DFT results

Compound  Space group  System  Functional  Remark  Result
rhombohedral C6Ca  -  -  hybrid DFT (HSE06)  -  mean density of states in a window of roughly ±0.2 eV centred on EF 0.172 states/eV per atom
Y3InS  Cmcm  (100) surface, 3.9 Å film  DFT (r2SCAN)  -  vacuum work function 2.81 eV
H3LiO2  C2/m  neutral V_O (4-fold site), periodic cell with 48 atoms  r2SCAN+D3(BJ)  -  computed maximum gap around the Fermi energy 5.609 eV; computed E_LUMO − E_HOMO 5.609 eV
intermetallic NbMnFeAl  F-43m  (110) slab, film 8.3 angstroms in thickness  DFT-LDA  -  vacuum work function 4.82 eV
Ag4Al3  C2/m  (001) surface, 13.0 Å film  DFT (r2SCAN)  -  vacuum work function 4.00 eV
silver tin selenide (AgSn4Se5)  I4/m  (100) slab, film 9.2 angstroms in thickness  hybrid DFT (HSE06)  doubtful: it includes the strain energy of another functional's geometry  γ_surf 0.18 J/m^2
GeS5Se5Sn4  Cm  -  r2SCAN+rVV10  -  computed electronic band gap 0.90 eV
Cd3Hg3SeTe5  Cm  -  DFT (r2SCAN)  -  formation energy from the elements -0.38 eV/atom